Relaxed structures from a DFT study of the Ga vacancy at the P core of the Lomer edge dislocation in GaP (F-43m)

They can include metastable forms and reference structures, such as a clean host or a free molecule. Learned potentials proposed many of the starting structures, and made any amorphous part.

The defect in the dipole's cell (Ga279P280, charge +3), relaxed in r2SCAN:
559
Lattice="19.1433 -19.3605 -1.9294 19.1434 19.3605 1.9258 0 0 15.4207" pbc="T T T"
Ga 19.172 -17.297 -0.003
P 17.36 -15.866 -0.004
P 21.184 -15.913 -0.004
Ga 19.659 -11.764 -0.006
Ga 23.497 -11.8 -0.004
Ga 15.91 -11.671 -0.005
Ga 12.13 -11.525 -0.003
P 21.594 -10.381 -0.005
P 25.491 -10.448 -0.004
P 10.193 -10.272 0
P 14.063 -10.28 -0.005
P 17.816 -10.328 -0.006
Ga 8.282 -6.43 0.001
Ga 12.119 -6.434 -0.004
Ga 15.876 -6.308 -0.008
Ga 19.606 -6.208 -0.004
Ga 23.456 -6.196 -0.002
Ga 27.381 -6.118 -0.002
Ga 31.328 -6.124 -0.002
P 10.203 -5.185 -0.001
P 6.462 -5.022 0.005
P 13.943 -5.026 -0.007
P 17.66 -4.838 -0.003
P 21.479 -4.805 0.001
P 25.359 -4.755 -0.002
P 33.355 -4.772 -0.005
P 29.356 -4.648 -0.002
Ga 8.982 -1.205 0.002
Ga 11.43 -1.209 -0.004
Ga 5.323 -0.784 0.001
Ga 15.105 -0.787 -0.001
Ga 1.478 -0.712 0
Ga 18.963 -0.7 0.004
Ga 35.897 -0.674 -0.004
Ga 31.983 -0.605 0.002
Ga 26.752 -0.545 0.029
Ga 22.879 -0.57 0.055
P 18.801 -18.643 1.925
Ga 17.582 -14.506 1.924
Ga 21.398 -14.545 1.923
P 23.408 -13.198 1.923
P 19.538 -13.133 1.922
P 15.828 -12.994 1.922
Ga 10.196 -8.983 1.925
Ga 14.064 -8.984 1.921
Ga 17.829 -8.987 1.921
Ga 21.604 -8.991 1.923
Ga 25.486 -9.016 1.925
Ga 29.35 -9.026 1.926
P 8.265 -7.717 1.927
P 12.133 -7.723 1.924
P 15.934 -7.627 1.92
P 19.694 -7.579 1.923
P 23.533 -7.6 1.925
P 27.418 -7.553 1.925
Ga 10.198 -3.915 1.926
Ga 6.557 -3.716 1.935
Ga 13.854 -3.715 1.919
Ga 17.478 -3.481 1.924
Ga 21.3 -3.426 1.925
Ga 25.225 -3.364 1.926
Ga 33.5 -3.386 1.925
Ga 29.365 -3.225 1.926
P 11.945 -2.454 1.921
P 8.461 -2.446 1.927
P 4.915 -2.121 1.929
P 15.504 -2.127 1.926
P 19.29 -2.054 1.927
P 23.162 -2 1.928
P 35.572 -2.033 1.924
P 27.152 -1.92 1.927
P 31.573 -1.939 1.924
Ga 7.872 1.839 1.927
Ga 12.554 1.829 1.927
Ga 3.891 2.022 1.926
Ga 16.552 2.02 1.929
Ga 20.458 2.078 1.929
Ga 34.529 2.114 1.923
P 27.671 2.39 1.921
Ga 31.032 2.553 1.923
P 10.21 2.99 1.927
P 5.998 3.332 1.925
P 14.429 3.324 1.93
P 18.408 3.448 1.93
P 22.253 3.551 1.932
P 32.943 3.782 1.922
P 29.203 3.93 1.923
Ga 8.268 7.426 1.926
Ga 12.139 7.423 1.928
Ga 16.05 7.555 1.929
Ga 19.88 7.599 1.931
Ga 23.611 7.71 1.935
Ga 27.402 7.838 1.934
P 10.204 8.891 1.927
P 14.059 8.908 1.928
P 17.949 8.976 1.929
P 21.714 9.044 1.93
P 25.47 9.088 1.927
Ga 16.112 13.149 1.927
Ga 19.961 13.135 1.928
Ga 23.677 13.05 1.932
P 18.093 14.534 1.926
P 21.898 14.521 1.928
Ga 24.488 2.553 1.956
Ga 25.534 4.937 3.55
Ga 19.658 -11.764 3.849
Ga 15.908 -11.672 3.85
Ga 12.114 -11.556 3.823
P 14.047 -10.297 3.834
P 17.814 -10.328 3.848
Ga 15.876 -6.309 3.846
P 13.942 -5.027 3.849
P 21.479 -4.804 3.85
Ga 11.435 -1.218 3.849
Ga 22.873 -0.578 3.805
Ga 31.982 -0.604 3.846
Ga 26.756 -0.548 3.827
P 24.717 0.915 3.791
P 28.329 1.278 3.758
Ga 29.271 5.299 3.832
P 23.705 6.356 3.827
P 27.312 6.453 3.779
P 31.222 6.504 3.812
Ga 19.181 -17.297 3.853
P 17.375 -15.865 3.852
P 21.191 -15.912 3.851
Ga 23.497 -11.799 3.851
P 21.594 -10.381 3.851
P 25.492 -10.447 3.852
Ga 8.283 -6.435 3.856
Ga 12.119 -6.437 3.852
Ga 19.606 -6.208 3.85
Ga 23.456 -6.196 3.852
Ga 27.381 -6.118 3.853
Ga 31.329 -6.124 3.854
P 10.203 -5.187 3.853
P 6.465 -5.023 3.861
P 17.659 -4.838 3.851
P 25.359 -4.755 3.854
P 33.356 -4.772 3.856
P 29.357 -4.648 3.854
Ga 8.978 -1.214 3.856
Ga 5.325 -0.784 3.856
Ga 15.105 -0.789 3.853
Ga 1.479 -0.712 3.855
Ga 18.962 -0.701 3.851
Ga 35.897 -0.674 3.851
P 7.437 0.511 3.854
P 12.988 0.5 3.857
P 3.526 0.675 3.854
P 16.905 0.672 3.857
P 20.785 0.735 3.853
P 34.072 0.783 3.853
P 30.549 1.281 3.855
Ga 10.205 4.464 3.853
Ga 6.157 4.72 3.853
Ga 14.249 4.713 3.856
Ga 18.146 4.81 3.855
Ga 21.933 4.881 3.853
Ga 33.038 5.089 3.857
P 8.247 5.978 3.854
P 12.162 5.974 3.855
P 16.138 6.155 3.857
P 19.986 6.238 3.861
Ga 14.07 10.339 3.856
Ga 17.95 10.361 3.859
Ga 21.723 10.369 3.863
Ga 25.479 10.382 3.85
P 16.026 11.75 3.857
P 23.611 11.736 3.859
P 12.141 11.803 3.855
P 19.862 11.772 3.859
Ga 18.282 15.904 3.855
Ga 22.09 15.875 3.856
P 20.28 17.3 3.854
P 23.173 -1.964 5.747
Ga 27.687 2.584 5.724
P 25.748 3.786 5.65
Ga 27.365 7.771 5.729
P 29.309 9.044 5.748
P 18.795 -18.642 5.78
Ga 17.593 -14.504 5.78
Ga 21.404 -14.544 5.779
P 23.412 -13.196 5.779
P 19.547 -13.13 5.779
P 15.842 -12.992 5.78
Ga 10.185 -9.017 5.76
Ga 14.057 -8.998 5.765
Ga 17.828 -8.987 5.775
Ga 21.604 -8.989 5.778
Ga 25.486 -9.014 5.78
Ga 29.35 -9.024 5.781
P 8.269 -7.729 5.778
P 12.121 -7.744 5.768
P 15.927 -7.634 5.769
P 19.693 -7.578 5.777
P 23.532 -7.598 5.78
P 27.419 -7.551 5.781
Ga 10.198 -3.922 5.783
Ga 6.555 -3.719 5.792
Ga 13.855 -3.719 5.776
Ga 17.479 -3.482 5.778
Ga 21.312 -3.408 5.762
Ga 33.495 -3.376 5.783
Ga 25.231 -3.339 5.768
Ga 29.365 -3.211 5.774
P 11.943 -2.457 5.78
P 8.463 -2.45 5.783
P 4.916 -2.122 5.784
P 15.503 -2.128 5.782
P 19.29 -2.051 5.778
P 35.57 -2.031 5.78
P 27.164 -1.885 5.763
P 31.569 -1.926 5.779
Ga 7.874 1.838 5.783
Ga 12.541 1.828 5.782
Ga 3.895 2.022 5.782
Ga 16.523 2.017 5.784
Ga 20.389 2.073 5.785
Ga 24.183 2.128 5.785
Ga 34.545 2.118 5.782
Ga 31.021 2.574 5.793
P 10.207 2.991 5.782
P 6.001 3.331 5.781
P 14.412 3.324 5.785
P 18.368 3.446 5.784
P 22.192 3.504 5.774
P 32.959 3.771 5.783
P 29.355 4.101 5.777
Ga 8.269 7.426 5.782
Ga 12.141 7.423 5.783
Ga 16.055 7.553 5.785
Ga 19.887 7.594 5.79
Ga 23.654 7.667 5.773
P 10.206 8.891 5.783
P 14.062 8.907 5.784
P 17.956 8.973 5.787
P 21.743 9.011 5.777
P 25.478 9.078 5.768
Ga 23.68 13.047 5.789
Ga 16.113 13.149 5.785
Ga 19.962 13.135 5.788
P 18.094 14.534 5.785
P 21.901 14.519 5.785
Ga 19.178 -17.297 7.707
P 17.372 -15.864 7.706
P 21.19 -15.912 7.706
Ga 19.664 -11.76 7.706
Ga 23.5 -11.796 7.707
Ga 15.919 -11.667 7.706
Ga 12.144 -11.524 7.706
P 21.599 -10.376 7.708
P 25.494 -10.444 7.709
P 10.197 -10.283 7.707
P 14.073 -10.274 7.705
P 17.823 -10.322 7.706
Ga 12.11 -6.46 7.704
Ga 8.287 -6.446 7.71
Ga 15.87 -6.319 7.7
Ga 19.609 -6.201 7.7
Ga 23.457 -6.185 7.703
Ga 27.381 -6.109 7.706
Ga 31.325 -6.118 7.707
P 10.203 -5.194 7.709
P 6.468 -5.032 7.715
P 13.933 -5.04 7.702
P 17.653 -4.842 7.705
P 21.481 -4.791 7.696
P 33.354 -4.768 7.71
P 25.361 -4.74 7.7
P 29.354 -4.639 7.705
Ga 8.972 -1.22 7.715
Ga 11.434 -1.224 7.708
Ga 5.322 -0.784 7.712
Ga 15.096 -0.791 7.708
Ga 1.474 -0.71 7.71
Ga 18.947 -0.706 7.709
Ga 35.881 -0.669 7.707
Ga 22.833 -0.65 7.705
Ga 26.777 -0.566 7.708
Ga 31.934 -0.575 7.705
P 7.436 0.51 7.71
P 12.98 0.5 7.712
P 3.523 0.675 7.709
P 16.893 0.671 7.712
P 20.768 0.724 7.709
P 24.66 0.806 7.711
P 34.054 0.788 7.707
P 28.223 1.302 7.673
P 30.465 1.29 7.703
Ga 10.206 4.464 7.71
Ga 6.16 4.721 7.709
Ga 14.25 4.713 7.712
Ga 18.151 4.81 7.712
Ga 21.962 4.848 7.707
Ga 25.655 5.074 7.654
Ga 33.052 5.091 7.711
Ga 29.347 5.353 7.707
P 8.249 5.979 7.71
P 12.163 5.976 7.711
P 16.142 6.155 7.713
P 20.009 6.222 7.712
P 23.721 6.349 7.7
P 27.41 6.549 7.693
P 31.28 6.556 7.699
Ga 14.072 10.339 7.712
Ga 21.736 10.349 7.71
Ga 17.954 10.359 7.715
Ga 25.487 10.365 7.704
P 16.029 11.748 7.713
P 23.62 11.724 7.71
P 12.142 11.804 7.711
P 19.873 11.759 7.711
Ga 18.28 15.906 7.712
Ga 22.09 15.874 7.712
P 20.28 17.3 7.709
P 18.794 -18.643 9.634
Ga 17.593 -14.504 9.632
Ga 21.404 -14.544 9.633
P 23.412 -13.196 9.633
P 19.547 -13.13 9.632
P 15.843 -12.993 9.632
Ga 14.06 -8.996 9.644
Ga 17.834 -8.979 9.632
Ga 21.607 -8.982 9.634
Ga 25.486 -9.008 9.635
Ga 29.349 -9.021 9.636
P 8.27 -7.728 9.643
P 12.125 -7.741 9.643
P 15.93 -7.631 9.636
P 19.7 -7.565 9.635
P 23.535 -7.587 9.636
P 27.418 -7.544 9.636
Ga 10.198 -3.922 9.636
Ga 6.554 -3.719 9.642
Ga 13.851 -3.722 9.624
Ga 17.473 -3.484 9.633
Ga 21.294 -3.433 9.636
Ga 25.226 -3.355 9.637
Ga 33.487 -3.37 9.635
Ga 29.36 -3.214 9.636
P 8.461 -2.451 9.643
P 11.942 -2.457 9.64
P 4.915 -2.123 9.637
P 15.498 -2.13 9.635
P 19.284 -2.056 9.637
P 23.15 -2.007 9.638
P 35.566 -2.03 9.633
P 27.157 -1.911 9.637
P 31.559 -1.921 9.634
Ga 7.872 1.837 9.639
Ga 12.539 1.829 9.639
Ga 3.894 2.022 9.637
Ga 16.519 2.016 9.639
Ga 20.38 2.064 9.639
Ga 24.166 2.13 9.641
Ga 34.538 2.12 9.633
Ga 27.689 2.573 9.633
Ga 31 2.567 9.633
P 10.206 2.991 9.638
P 6.001 3.331 9.636
P 14.41 3.324 9.64
P 18.366 3.443 9.64
P 22.184 3.497 9.639
P 25.752 3.777 9.631
P 32.944 3.764 9.633
P 29.347 4.108 9.633
Ga 8.27 7.428 9.638
Ga 12.142 7.424 9.639
Ga 16.056 7.554 9.64
Ga 19.895 7.586 9.64
Ga 23.651 7.668 9.636
Ga 27.401 7.826 9.632
P 10.207 8.893 9.639
P 14.063 8.908 9.639
P 17.961 8.968 9.64
P 21.745 9.011 9.64
P 25.479 9.081 9.637
Ga 23.683 13.038 9.641
Ga 19.967 13.128 9.639
Ga 16.111 13.152 9.639
P 18.097 14.53 9.638
P 21.905 14.513 9.638
Ga 10.189 -9.012 9.651
Ga 19.181 -17.298 11.56
P 17.376 -15.865 11.56
P 21.191 -15.913 11.56
Ga 19.659 -11.762 11.559
Ga 23.497 -11.797 11.561
Ga 15.911 -11.67 11.559
Ga 12.117 -11.555 11.589
P 21.595 -10.378 11.56
P 25.492 -10.445 11.561
P 14.05 -10.295 11.576
P 17.817 -10.325 11.558
Ga 8.283 -6.434 11.566
Ga 12.12 -6.437 11.561
Ga 15.877 -6.307 11.558
Ga 19.612 -6.199 11.569
Ga 23.459 -6.185 11.568
Ga 27.381 -6.109 11.567
Ga 31.325 -6.118 11.565
P 10.203 -5.187 11.566
P 6.464 -5.024 11.57
P 13.943 -5.027 11.558
P 17.66 -4.835 11.565
P 21.484 -4.789 11.578
P 33.352 -4.768 11.561
P 25.362 -4.739 11.573
P 29.354 -4.638 11.568
Ga 8.977 -1.212 11.571
Ga 11.429 -1.215 11.565
Ga 5.321 -0.785 11.566
Ga 15.095 -0.791 11.563
Ga 1.474 -0.711 11.564
Ga 18.947 -0.707 11.566
Ga 35.881 -0.67 11.56
Ga 22.834 -0.649 11.572
Ga 26.776 -0.566 11.567
Ga 31.934 -0.575 11.564
P 7.433 0.51 11.565
P 12.983 0.501 11.567
P 3.522 0.674 11.563
P 16.893 0.67 11.566
P 20.769 0.724 11.568
P 24.66 0.808 11.572
P 34.054 0.787 11.559
P 28.224 1.301 11.593
P 30.466 1.289 11.563
Ga 10.206 4.464 11.566
Ga 6.16 4.721 11.563
Ga 14.25 4.713 11.567
Ga 18.151 4.81 11.568
Ga 21.962 4.848 11.571
Ga 25.656 5.078 11.603
Ga 33.053 5.09 11.554
Ga 29.349 5.354 11.558
P 8.249 5.979 11.565
P 12.163 5.975 11.566
P 16.142 6.155 11.568
P 20.009 6.222 11.568
P 23.721 6.35 11.574
P 27.412 6.55 11.573
P 31.281 6.556 11.565
Ga 14.071 10.341 11.566
Ga 17.954 10.359 11.566
Ga 21.735 10.351 11.569
Ga 25.487 10.367 11.569
P 16.029 11.749 11.565
P 23.619 11.725 11.571
P 12.14 11.808 11.566
P 19.872 11.76 11.567
Ga 18.277 15.907 11.563
Ga 22.088 15.874 11.564
P 20.278 17.299 11.562
P 18.801 -18.643 13.489
Ga 17.584 -14.506 13.488
Ga 21.399 -14.545 13.488
P 23.409 -13.197 13.488
P 19.54 -13.132 13.487
P 15.831 -12.993 13.488
Ga 10.195 -8.983 13.494
Ga 14.065 -8.984 13.49
Ga 17.829 -8.986 13.486
Ga 21.605 -8.989 13.489
Ga 25.486 -9.014 13.49
Ga 29.349 -9.024 13.491
P 8.265 -7.717 13.495
P 12.133 -7.724 13.49
P 15.934 -7.626 13.487
P 19.695 -7.578 13.49
P 23.533 -7.598 13.49
P 27.418 -7.551 13.49
Ga 10.199 -3.914 13.492
Ga 6.557 -3.716 13.499
Ga 13.854 -3.715 13.484
Ga 17.48 -3.479 13.493
Ga 21.315 -3.405 13.513
Ga 33.495 -3.377 13.488
Ga 25.231 -3.338 13.506
Ga 29.365 -3.21 13.499
P 11.947 -2.453 13.493
P 8.46 -2.447 13.498
P 4.914 -2.121 13.493
P 15.505 -2.126 13.492
P 19.292 -2.048 13.498
P 23.176 -1.959 13.532
P 35.569 -2.031 13.489
P 27.163 -1.883 13.513
P 31.569 -1.926 13.491
Ga 7.871 1.838 13.492
Ga 12.543 1.829 13.493
Ga 3.894 2.021 13.491
Ga 16.523 2.016 13.493
Ga 20.388 2.072 13.493
Ga 24.178 2.127 13.503
Ga 34.546 2.117 13.483
Ga 27.694 2.58 13.544
Ga 31.024 2.573 13.473
P 10.207 2.99 13.493
P 6 3.332 13.49
P 14.414 3.324 13.495
P 18.369 3.445 13.496
P 22.192 3.505 13.504
P 32.961 3.771 13.483
P 29.357 4.1 13.488
Ga 8.268 7.428 13.492
Ga 12.141 7.424 13.494
Ga 16.054 7.553 13.495
Ga 19.888 7.593 13.492
Ga 23.651 7.674 13.495
Ga 27.374 7.787 13.527
P 10.205 8.892 13.492
P 14.062 8.908 13.494
P 17.956 8.972 13.493
P 21.74 9.014 13.502
P 25.478 9.081 13.506
P 29.318 9.052 13.516
Ga 23.679 13.048 13.495
Ga 19.961 13.135 13.49
Ga 16.11 13.152 13.491
P 18.092 14.534 13.49
P 21.9 14.519 13.492
P 25.752 3.78 13.604
P 7.433 0.513 15.42
P 12.991 0.502 15.421
P 3.524 0.675 15.419
P 16.906 0.672 15.422
P 20.787 0.737 15.425
P 34.073 0.783 15.414
P 30.552 1.28 15.411
Ga 10.205 4.463 15.421
Ga 6.157 4.721 15.418
Ga 14.249 4.713 15.423
Ga 18.146 4.809 15.425
Ga 21.933 4.874 15.428
Ga 33.042 5.09 15.408
Ga 29.283 5.294 15.434
P 8.248 5.978 15.419
P 12.162 5.974 15.421
P 16.139 6.155 15.424
P 19.988 6.237 15.421
P 23.691 6.368 15.448
Ga 14.07 10.339 15.421
Ga 17.95 10.362 15.42
Ga 21.723 10.369 15.419
Ga 25.479 10.383 15.427
P 16.025 11.75 15.419
P 23.611 11.737 15.423
P 12.14 11.804 15.42
P 19.861 11.772 15.418
Ga 18.279 15.906 15.418
Ga 22.088 15.876 15.42
P 20.277 17.3 15.418
P 24.719 0.932 15.507
P 28.332 1.274 15.509
P 27.343 6.482 15.484
P 31.228 6.506 15.453
Ga 25.553 5.008 15.635
